{"compound": "Lu2Se3", "space_group": "P-3m1", "method": "WC", "calculated smallest direct gap [eV]": 2.425}
{"compound": "Mg2ZnY2Mn", "space_group": "I4mm", "method": "DFT (PBEsol)", "net moment [μB/atom]": 0.56}
{"compound": "TiOsP", "space_group": "P-62m", "method": "DFT (PBEsol)", "energy of formation [eV/atom]": -0.91}
{"compound": "LaAgCuAl3", "space_group": "P-6m2", "method": "LAK", "density of states within about 0.2 eV of the Fermi level [states/eV per atom]": 0.264}
{"compound": "ordered AlP0.2As0.2Sb0.6", "space_group": "Imm2", "system": "at 2 GPa", "method": "WC", "calculated band gap [eV]": 0.84}
{"compound": "Ba3CdO4", "space_group": "Cmmm", "method": "DFT (PBEsol)", "elastic Debye temperature [K]": 249.9}
{"compound": "ordered HfTiGe0.5Si0.5", "space_group": "P4mm", "method": "HSE06 hybrid DFT", "bulk modulus [GPa]": 145}
{"compound": "ZrNb2ReS8", "space_group": "P3m1", "system": "-1.6% biaxial strain in the (0001) plane", "method": "DFT-LDA", "density of states within about 0.4 eV of the Fermi level [states/eV per atom]": 0.622, "largest spin moment on one atom [μB]": 0.000}
{"compound": "B4N3P", "space_group": "Cm", "method": "GFN1-xTB (tight binding)", "volume [Å³/atom]": 7.4}
{"compound": "NiIn2", "space_group": "Fm-3m", "method": "HISS", "density of states within about 0.2 eV of the Fermi level [states/eV per atom]": 0.323, "mean Fermi velocity [10⁵ m/s]": 13.40, "shear modulus (Hill average) [GPa]": 40.79, "Young's modulus (Hill average) [GPa]": 107.2, "elastic constant C11 [GPa]": 160.2, "elastic constant C12 [GPa]": 64.40}
{"compound": "VPt", "space_group": "P4/mmm", "method": "optB86b-vdW", "resistivity times mean free path, ρλ (in the basal plane) [10⁻¹⁶ Ω m²]": 7.807, "resistivity times mean free path, ρλ (along c) [10⁻¹⁶ Ω m²]": 9.931}
{"compound": "SrIrGe3", "space_group": "I4mm", "method": "HSE06 hybrid DFT", "calculated band gap [eV]": 0.00}
{"compound": "ZrTaSi2", "space_group": "Pmc2_1", "method": "r2SCAN+rVV10", "energy of formation [eV/atom]": -0.71}
{"compound": "Si6CSn2Ge3", "space_group": "C2", "system": "+0.8% biaxial strain in the (001) plane", "method": "SevenNet-0 (machine-learned potential)", "remark": "without LO-TO splitting", "top optical phonon [cm-1]": 565}
{"compound": "InP", "space_group": "P4_2/mnm", "method": "PET-OMat-S (machine-learned potential)", "lowest optical phonon at the zone centre (negative if imaginary) [cm⁻¹]": 27.39}
{"compound": "Al5P2AsN2", "space_group": "I-4m2", "method": "HSE06 hybrid DFT", "calculated smallest direct gap [eV]": 2.505}
{"compound": "NiAs-type MgO", "method": "TASK", "calculated band gap [eV]": 6.97, "measured": "MgO (Fm-3m): band gap 7.8 eV (direct)"}
{"compound": "C15 YbCo2", "system": "+1% biaxial strain in the (001) plane", "method": "SevenNet-0 (machine-learned potential)", "remark": "without LO-TO splitting", "top optical phonon [cm-1]": 202}
{"compound": "VRuAuZn", "space_group": "F-43m", "method": "r2SCAN meta-GGA", "energy of formation [eV/atom]": -0.06}
{"compound": "BaLa2Se3", "space_group": "P-3m1", "method": "r2SCAN+SOC", "volume [Å³/atom]": 30.7}
{"compound": "CoNiAgIr", "space_group": "Pmm2", "system": "-0.5% uniaxial strain along [010]", "method": "HSE06 hybrid DFT", "density of states within about 0.2 eV of the Fermi level [states/eV per atom]": 0.333, "spin polarisation near the Fermi level [%]": -18.56, "largest spin moment on one atom [μB]": 2.354, "energy relative to the unstrained cell [meV/atom]": 0.263, "uniaxial stress, positive in tension [GPa]": -1.202}
{"compound": "MoV2", "space_group": "I4_1/amd", "method": "DFT (PBEsol)", "density of states within about 0.4 eV of the Fermi level [states/eV per atom]": 0.842, "highest zone-centre vibration of the computed cell [cm⁻¹]": 447.1}
{"compound": "cubic perovskite SrFeO3", "space_group": "Pm-3m", "method": "v2-sregTM", "density of states within about 0.2 eV of the Fermi level [states/eV per atom]": 0.217, "spin polarisation near the Fermi level [%]": -26.77, "largest spin moment on one atom [μB]": 2.958, "measured": "ordered moment 2.7 μB (cubic perovskite, for Fe, 77 K, stoichiometric, helical order)"}
{"compound": "ordered Ba0.5Sr0.5CuCrAs2", "space_group": "C222", "method": "SevenNet-l3i5 (machine-learned potential)", "energy of formation [eV/atom]": -0.58}